When a free-standing 3.96 nm thick (010) film of ZrSi2 (Cmcm) (26 atomic layers, both faces Si-terminated and cut 2.14 Å above the next Zr layer) is calculated with RPBE on rescaled r2SCAN geometries (remark: this method missed its lab check on elements' work functions), the work function is 5.17 eV.

When a Ga atom (bonded to 4 O; 3.57 Å from the defect) at an O vacancy holding one H (charge +1; as H on metal; the missing O was bonded to 3 Ga; nearest metals Ga at 1.8 Å, Ga at 1.9 Å, Ga at 2.2 Å, Ga at 3.6 Å and Ga at 3.8 Å) in non-crystalline In-Ga oxide of metal composition In:Ga = 1:5 is calculated with HSE06 on r2SCAN geometries (remark: such values missed their lab check; a learned potential made the glass), the quadrupole coupling C_Q of ⁷¹Ga is 18.2 MHz.

We ran harmonic transition-state theory on optB88-vdW//rev-vdW-DF2 on the Si$_2$Cl$_6$* → 2 SiCl$_3$* step on MoSi$_2$(112) (tetragonal, Si-terminated) at an I precoverage of 4.8 atoms per nm² (1.24 nm² cell) (remark: the same calculation in rev-vdW-DF2 missed its lab check on clean surfaces' barriers; the barrier may be too high, as the path starts above the reactants' lowest state; the surface itself rearranges; the layer rearranges into a higher form than its reference, and a lower one may exist; may be too fast, as any rise to the separated fragments isn't counted) and found that its log10 of the forward rate constant in s⁻¹ (200 °C) is -17.2, its log10 of the forward rate constant in s⁻¹ (300 °C) is -12.2, its log10 of the forward rate constant in s⁻¹ (400 °C) is -8.6 and its log10 of the reaction probability per collision from the gas (300 °C, if the layer doesn't block it) is -24.6.

When an isolated 0.66 nm thick (112) slab of NbP (#109) (6 atomic layers, unlike faces with the top one Nb-terminated, with 3.4 H atoms/nm² adsorbed in an ordered layer on the top face) is calculated with PBEsol on rescaled r2SCAN geometries (remark: not checked against measurements), the adsorption energy per H atom (against ½ H2, negative if bound, without zero-point energy) is -1.05 eV.

When an O atom (bonded to 2 In and 2 Zn; to 2 In and 3 Zn without the defect; 2.81 Å from the defect) at an O vacancy holding two H (charge 0; as two H on metals; the missing O was bonded to 1 In and 2 Zn; nearest metals Zn at 1.9 Å, In at 2.1 Å, Zn at 2.1 Å, Zn at 2.8 Å and Zn at 3.0 Å) in amorphous indium gallium zinc oxide with an atomic ratio of In:Ga:Zn = 5:1:6 is calculated with r²SCAN (remark: not checked against measurements; a learned potential made the glass; includes a lasting rearrangement of the glass; with the core hole its sign may differ), the initial-state O 1s binding-energy shift (relative to its element's mean in the defect-free film) is 0.21 eV and the initial-state O 1s binding-energy shift (relative to the same atom without the defect) is 0.14 eV.

When the reaction WBr5* → WBr4* + Br* on Si-terminated tetragonal WSi2(112) precovered with 5.6 I per nm² (1.24 nm² cell) is calculated with RPBE//rev-vdW-DF2 (remark: the layer has a lower arrangement that the search missed; the surface itself rearranges; the layer rearranges into a higher form than its reference, and a lower one may exist; may include a further rebuilding of the surface; it binds differently on the clean surface), the energy of the transition state less that on the clean surface, both relative to the gas is 3.58 eV.

We ran RPBE//rev-vdW-DF2 on the reaction Rh(cod)(Cp)* → Rh(cyclo[CCHCHCHCH])(cod)* + H* on Rh(111) precovered with 7.6 CO per nm² (1.57 nm² cell, cod: 1,5-cyclooctadiene) and found that its energy of the transition state less that on the clean surface, both relative to the gas is 0.19 eV.

When the elementary step cyclo[CH(SiCl$_2$)CHCHCHCH]_ads → Cp_ads + SiCl$_2$_ads at the silicon/titanium-terminated Ti$_5$Si$_3$(0001) surface is calculated with harmonic transition-state theory on RPBE//rev-vdW-DF2 (remark: the program warned about an electronic state; the saddle has no imaginary mode on a rigid slab; the barrier may be too low, as DFT didn't follow the whole path), the log10 of the forward rate constant in s⁻¹ (200 °C) is 12.1, the log10 of the forward rate constant in s⁻¹ (300 °C) is 12.3, the log10 of the forward rate constant in s⁻¹ (400 °C) is 12.4 and the log10 of the backward rate constant in s⁻¹ (300 °C, per site at unit coverages) is 1.2.